HSE06 predicts that Ga on As's site near the interface of pseudomorphic Al0.25Ga0.75As on GaAs(001) (4.9 Å from interface 1 on the Al0.25Ga0.75As side, at a site with 1 Al and 3 Ga nearest neighbours) (remark: one site in one model; one charge is only metastable; not converged with the cell's size; this method missed its lab check) has an E(+2/+1) − E_V, with E_V of GaAs of -0.21 eV, a conduction band minimum of GaAs minus the (+2/+1) charge transition level of 1.46 eV, an E(+2/+1) − E_V, with E_V of Al0.25Ga0.75As of -0.08 eV and a conduction band minimum of Al0.25Ga0.75As minus the (+2/+1) charge transition level of 1.65 eV.
PBEsol ΔSCF on r²SCAN+rVV10 geometries gives a C atom (in C4H11O2Si; bonded to 2 H and 2 C) of the adsorbed product of the step O-Si(nPr)(OMe)2* + H2O → O-Si(nPr)(OH)(OMe)* + MeOH (earlier: Si(nPr)(OMe)3 binds at O-H and loses OMe as MeOH) on amorphous SiO2 with 4.1 OH per nm² (coverage 0.69 per nm²) (remark: not checked against measurements; one small patch, and a learned potential made the glass; the surface is metastable, as it has a lower form; the product may have lower forms) a core-level C 1s binding-energy shift (relative to C bonded to 2 H and 2 C in gaseous Si(nPr)(OMe)3) of -0.59 eV.
optB88-vdW//rev-vdW-DF2 gives the reaction Mo((CH3)3CN)2N* → Mo((CH3)3CN)N* + (CH3)3CN* on Mo/N-terminated β-Mo2N(001) (remark: the same calculation in rev-vdW-DF2 missed its lab check; the program warned about an electronic state; the saddle has no imaginary mode on a rigid slab) an energy barrier for the surface reaction from the adsorbed initial state of 0.87 eV.
optB88-vdW//rev-vdW-DF2 predicts that the reaction Ir(cyclo[CCH2CH2CHCHCH2CH2CH])* → Ir* + cyclo[CCH2CH2CHCHCH2CH2CH]* on Ir(111) precovered with 3.9 O per nm² (periodic surface cell of 1.03 square nanometres) (remark: this method puts whole depositions too far uphill) has a reaction energy with each species adsorbed separately of 0.64 eV.
HSE06 on r²SCAN geometries gives an O atom (bonded to 1 In and 2 Ga at 1.84 to 2.09 Å) in amorphous InGaZnO4 (cooled at 270 K/ps) (defect-free, quenched sample 5) (remark: such values missed their lab check; a learned potential made the glass) a ¹⁷O quadrupolar coupling constant C_Q of 5.71 MHz.
HSE06 on r²SCAN geometries predicts that an O atom (bonded to 3 In and 1 Zn at 1.98 to 2.27 Å) in amorphous 2:2:1 indium-gallium-zinc oxide (defect-free, melt-quenched sample 5) (remark: such values missed their lab check; a learned potential made the glass) has a ¹⁷O quadrupolar coupling constant C_Q of 1.22 MHz.
r²SCAN+rVV10 gives polar orthorhombic (Pca21) HfO2 with uncompensated vacancies on 3.12% of the O sites ((001) film at +2% biaxial strain, Hf32O62 cell, single domain, axis 1 the long one and 3 along the polarization as counted from fluorite) a piezoelectric tensor component e33 at fixed internal coordinates of 0.58 C m⁻², an e33 − e33^(0), with e33^(0) the clamped-ion term of -2.81 C m⁻² and a clamped-ion C33 of 419 GPa.
harmonic transition-state theory on optB88-vdW//rev-vdW-DF2 predicts that the reaction SiCl2I* → SiCl2* + I* on Ru/Si-terminated CsCl-type RuSi(110) (remark: the same calculation in rev-vdW-DF2 missed its lab check on barriers; the saddle has no imaginary mode on a rigid slab) has a log10 of the forward rate constant in s⁻¹ at 200 °C of 10.0, a log10 of the forward rate constant in s⁻¹ at 300 °C of 10.5, a log10 of the forward rate constant in s⁻¹ at 400 °C of 10.8 and a lg(k_rev/s⁻¹) at 300 °C, site-normalised, unit coverages of 9.1.
HSE06 on r²SCAN geometries gives 3C-SiC (F-43m) with Sb on 3.7% of the Si sites (1.8×10²¹ cm⁻³) (periodic array of neutral dopants, at the undoped r2SCAN lattice, no spin-orbit coupling) (remark: not checked against measurements) a penetration of the Fermi level into the conduction band of the impurity-free host with as many electrons in a uniform positive background of 0.745 eV.
ωB97M-V//ωB97X-D3(BJ) gives the reaction Hf(NH2)4(g) + e⁻ → Hf(NH2)3⁺(g) + NH2⁻(g) + e⁻ (remark: not checked against measurements) a thermochemical onset at 0 K of 9.72 eV.
harmonic transition-state theory on optB88-vdW//rev-vdW-DF2 gives the splitting of surface-bound MoOCl4 into adsorbed MoCl4 and one oxygen adatom on the silicon-terminated (112) face of tetragonal MoSi2 precovered with 19.4 molybdenum atoms per square nanometer (periodic surface cell of 1.24 square nanometres) (remark: the same calculation in rev-vdW-DF2 missed its lab check on clean surfaces' barriers; the surface itself rearranges; the layer rearranges into a lower form than its reference; an adsorbed state may be short-lived; it may split as it lands; the barrier may be far too high, as the path may not begin at the reactant's lowest pose; only an estimate, as no saddle converged; may be too fast, as any rise to the separated fragments isn't counted) a log10 of the forward rate constant in s⁻¹ at 200 °C of 9.1, a log10 of the forward rate constant in s⁻¹ at 300 °C of 9.8 and a log10 of the forward rate constant in s⁻¹ at 400 °C of 10.2.
ωB97M-V//ωB97X-D3(BJ) predicts that the reactant complex of the gas-phase reaction Si(CH3)3(NHSi(CH3)3) + Si(O)(OSiH3)3 → Si(CH2)(CH3)2(NHSi(CH3)3) + Si(OH)(OSiH3)3 (doublet; second reactant: a molecular model of a non-bridging oxygen, which is an Si-O radical; surface modeled: silica) (remark: not checked against measurements) has an enthalpy relative to the separated reactants at 298 K of -61.9 kJ/mol.
r²SCAN+rVV10 gives a 6-atom palladium nucleus on the clean α-Al2O3(0001) surface (before reaction with the surface) (remark: this method missed its lab check; the flat form isn't level) an energy of the heaped or upright form less the flat-lying form of -0.05 eV.
PBE0-D3(BJ)/SMD//B3LYP-D4 predicts that the aqueous reaction CH3C(O)OOH + SiH(GeH3)2(SiH3) → CH3COOH + SiH(GeH3)(SiH3)(OGeH3) (undissociated molecules at 1 mol/L in pure water, no explicit solvent) (remark: checked against only a few measurements) has a Δ_rG(25 °C) of -386.0 kJ/mol.
ωB97M-V//ωB97X-D3(BJ) predicts that gaseous Mo(C6H6)(CO)2 (name: (benzene)dicarbonylmolybdenum) has a ΔE for cation relaxation from the neutral equilibrium structure of -0.29 eV and an E(anion, optimized) − E(anion, neutral geometry) of -0.14 eV.
ωB97M-V/C-PCM//B3LYP-D4 predicts that the aqueous cleavage of the Nb-O bond of NbO(OH)2-ONbO(OH)2 (a cluster model of Nb2O5) by HF with H3O⁺ (3 further explicit waters, etchant at 1 mol/L, its parts already together, a second alternative to the lowest path found, a path on which the metal first binds the new group) (remark: this method missed its lab check; rough, as a constrained structure stands in for a saddle; the metal has fewer neighbors than in many solids, so may react far more easily than its film; the metal may hold too few waters; ωB97M-V's barriers on metals are below measured ones; forms with a further bridge, which can be much lower, were left out) has a free energy of activation ΔG_act (25 °C, max. rise from reactants or any prior minimum) of 72.9 kJ/mol.